Computed values

At the r²SCAN level, Ti3Pd4 (R-3) shows an atomic volume of 16 Å³ per atom. According to r2SCAN+rVV10, Ba2GeP2 (P21/c) has a magnetic moment per atom of 0.0 μB/atom. According to r²SCAN, KMn4Se8 (R-3m, #166) has a crystal density of 4.02 g/cm^3, an energy relative to competing phases of 1 meV atom⁻¹, a crystal binding energy relative to isolated atoms of 3.42 eV per atom and a density of states at the Fermi level of 0.37 per eV per atom. According to HSE06, Nd2PbO (I-42d, #122) (remark: 4f moments left out) has a magnetic moment per atom of 0.0 μB/atom. At the Meep, on r2SCAN level, Rh7B3 (P63mc, #186) shows an extinction ratio of the wire-grid polariser at a wavelength of 365 nm of 26.8 dB and a WGP transmission T (λ = 365 nm) of 66 %. According to HSE06, silver pyrosilicate (Ag6Si2O7) (P2/c, #13) has a computed min. direct gap of 1.76 eV. At the r²SCAN level, AlTi4ON2 (P63/mmc, #194) shows an atomic volume of 11 Å³ per atom. At the r²SCAN level, a NaNbO2(0001) slab (P63/mmc, #194) shows a surface energy of 1.2 J m-2. According to Boltzmann equation in r2SCAN+rVV10, MgZn4Te5 (I-4) (temperature: 300) has a r2SCAN BTE lattice thermal conductivity at room temperature, averaged over x, y and z of 14.55 W/m-K, a minimum over directions of the lattice thermal conductivity κl at room temperature from r2SCAN Boltzmann transport of 14.03 W/m-K, a κL,max/κL,min at room temperature (r2SCAN, BTE) of 1.06 and a r2SCAN+vdW average phonon linewidth-to-frequency ratio at room temperature of 1.1 %. At the a photodiode's simulation (drift-diffusion, with HSE06's gap and carriers and r2SCAN's spectrum) level, wurtzite-stannite Cu2HgGeS4 (Pmn21) shows a photodiode f_3dB of 3.29 GHz, a bandwidth-efficiency product of 2.24 GHz, a photodiode saturation current density of 846.2 A/cm² and a photodiode quantum efficiency (QE) at 980 nm of 68 %. According to r²SCAN, MgCdSi2P4 (I-4, #82) has a r2SCAN electron-phonon coupling constant λ at a doping of 0.1 holes per atom of 0.58, a r2SCAN logarithmically averaged phonon energy ħω_log at a doping of 0.1 holes per atom of 18.7 meV, an anisotropic Tc at a doping of 0.1 holes per atom (r2SCAN) of 4.0 K and a superconducting critical temperature Tc at a hole concentration of 0.1 per atom in r2SCAN of 3.7 K. At the r2SCAN+rVV10, from the elastic constants level, HgGaSbTe (R3m, #160) shows a compressional wave speed in the polycrystal of 3.38 km/s, a shear-wave speed in the polycrystal of 1.81 km/s and a ΘD (elastic) of 189 K.